## HfZrSn2Se8 (space group P-1)
vdW-DF-C09 results
energy of formation: -0.83 eV per atom

## ZrRh2Cu (space group P4/mmm)
PBEsol results
density of states within about 0.4 eV of the Fermi level: 0.812 states/eV per atom

## Hf2FeSi2 (space group C2/m)
r2SCAN results
lattice constant a: 9.714 Å
lattice constant b: 3.880 Å
lattice constant c: 9.333 Å

## Zr6GeBi2 (space group P-62m)
r2SCAN results
density of states within about 0.2 eV of the Fermi level: 0.428 states/eV per atom